C (Fd-3m), interstitial Fe, neutral, 2 unpaired electrons by r2SCAN => distance from Fe to C (the 7th nearest C) 1.85 Å, stretching force constant between Fe and C (the 7th nearest C) 16.8 eV/Å², distance from Fe to C (the 8th nearest C) 2.02 Å, stretching force constant between Fe and C (the 8th nearest C) 9.0 eV/Å², distance from Fe to C (the 9th to 10th nearest C) 2.04 Å, stretching force constant between Fe and C (the 9th to 10th nearest C) 8.4 eV/Å²